formula  symmetry  system  theory  remark  result
HfO8Ti3  Pmmm, no. 47  -  revPBE  -  directionally averaged hole effective mass (harmonic mean) 2.345 m_0
cubic perovskite AlO3Y  Pm-3m, no. 221  -  r²SCAN  -  directionally averaged hole effective mass (harmonic mean) 0.756 m_0
AlAs4Ga3  R3m, no. 160  +3% [1-100] uniaxial strain  PBEsol  -  directionally averaged hole effective mass (harmonic mean) 0.072 m_0; strain energy 6.760 meV/atom; uniaxial normal stress (compression negative) 3.244 GPa
Zr2Sn3O10  Cmmm  -  r²SCAN  -  directionally averaged hole effective mass (harmonic mean) 1.757 m_0
tetragonal F2Zn  -  -  PBE+D3  doubtful  directionally averaged hole effective mass (harmonic mean) 3.165 m_0
GeSc4Te7  P-3m1  -0.8% biaxial strain in the (0001) plane  vdW-DF-cx  -  directionally averaged hole effective mass (harmonic mean) 0.354 m_0; strain energy 0.796 meV/atom; ⟨σ_∥⟩ (tension positive) -0.560 GPa
Sc2InAlN4  P4/mmm  -  PBEsol  -  directionally averaged hole effective mass (harmonic mean) 0.284 m_0; Hill shear modulus 139.1 GPa; Young's modulus (Voigt–Reuss–Hill average) 338.9 GPa; single-crystal elastic constant C11 417.5 GPa; single-crystal elastic constant C12 75.08 GPa
CuH2KO2  C2, no. 5  -  PBEsol+D3(BJ)  doubtful  directionally averaged hole effective mass (harmonic mean) 6.957 m_0
AlN4ScY2  P4mm, no. 99  -  TPSS  doubtful: the gap is so narrow that the bands may be inverted  directionally averaged hole effective mass (harmonic mean) 0.399 m_0
Al3As2In2P3  R3m, no. 160  +2.4% biaxial strain in (0001), no Poisson relaxation  RPBE  -  directionally averaged hole effective mass (harmonic mean) 0.200 m_0; strain energy 13.24 meV/atom; ⟨σ_∥⟩ (tension positive) 3.348 GPa
CaO6Sn2Sr  Fm-3m, no. 225  at a pressure of 2.5 GPa  r²SCAN  doubtful  directionally averaged hole effective mass (harmonic mean) 1.022 m_0
LaLuTa2O8  C2  -1.2% biaxial strain in the (100) plane  PBEsol  doubtful  directionally averaged hole effective mass (harmonic mean) 2.266 m_0
Ga4TeSeS2  P3m1  -  PBE+D3(BJ)  doubtful: the gap is so narrow that the bands may be inverted  directionally averaged hole effective mass (harmonic mean) 0.248 m_0
orthorhombic perovskite O3SrZr  Pnma, no. 62  -1.5% [010] uniaxial strain  rev-vdW-DF2  doubtful  directionally averaged hole effective mass (harmonic mean) 3.464 m_0
Mg2S3SeZn2  P3m1, no. 156  +2.4% biaxial strain in (10-10), no Poisson relaxation  revPBE+SOC  -  directionally averaged hole effective mass (harmonic mean) 0.600 m_0
GeS2  Ibam  +1.2% biaxial strain in the (001) plane  rVV10  -  directionally averaged hole effective mass (harmonic mean) 1.772 m_0; strain energy 0.612 meV/atom; ⟨σ_∥⟩ (tension positive) 0.307 GPa
C2SiSn  R3m, no. 160  -  optB88-vdW  -  directionally averaged hole effective mass (harmonic mean) 0.395 m_0
delafossite-type CuN2Ta  -  -2% [1-100] uniaxial strain  r²SCAN  -  directionally averaged hole effective mass (harmonic mean) 0.346 m_0; strain energy 5.638 meV/atom; uniaxial normal stress (compression negative) -7.049 GPa
O3SnZr  Pm-3m, no. 221  -  SCAN  -  directionally averaged hole effective mass (harmonic mean) 0.417 m_0; Hill shear modulus 79.83 GPa; Young's modulus (Voigt–Reuss–Hill average) 207.4 GPa; single-crystal elastic constant C11 331.0 GPa; single-crystal elastic constant C12 92.65 GPa
Ca2O6SnZr  P4/mmm, no. 123  -  r²SCAN  doubtful  directionally averaged hole effective mass (harmonic mean) 1.189 m_0
MgO2Zn  Pmn21, no. 31  uniaxial strain ∥ [010]: +3%, transverse dimensions constant  PBE+D3(BJ)  doubtful  directionally averaged hole effective mass (harmonic mean) 0.950 m_0
InAl2Sb2As  P3m1  -  PBE+D4  -  directionally averaged hole effective mass (harmonic mean) 0.102 m_0
BaS3Ti  P3m1, no. 156  -  PW91  -  directionally averaged hole effective mass (harmonic mean) 0.988 m_0
AlInN2  Pm, no. 6  -  PBEsol  -  directionally averaged hole effective mass (harmonic mean) 0.748 m_0
BCOSc  -  2D form, with the lattice vectors of InBCO  PBEsol  -  directionally averaged hole effective mass (harmonic mean) 0.395 m_0
Ge5N8Si  Pm, no. 6  -  r²SCAN  doubtful  directionally averaged hole effective mass (harmonic mean) 6.478 m_0
GeSb2SeTe3  -  2D form, uniaxial Δa/a_0 = +2% at fixed transverse dimensions, with a the shortest lattice vector  PBE  doubtful  directionally averaged hole effective mass (harmonic mean) 0.607 m_0
IMg2P  R3m, no. 160  -  PBE+D3  doubtful  directionally averaged hole effective mass (harmonic mean) 0.438 m_0
CaCd2O4Zn  Cm, no. 8  -  PBEsol  -  directionally averaged hole effective mass (harmonic mean) 0.493 m_0
FeGa2LaO6  I-42m, no. 121  -  PBE  -  directionally averaged hole effective mass (harmonic mean) 1.002 m_0; highest spin moment of any atom 4.113 μ_B
MgP2SnS6  -  sheet, -0.8% biaxial strain in its plane  GLLB-SC  -  directionally averaged hole effective mass (harmonic mean) 0.942 m_0
Cd2Pb8S5Te5  Cm, no. 8  +2% [100] uniaxial strain  PBE  doubtful  directionally averaged hole effective mass (harmonic mean) 0.690 m_0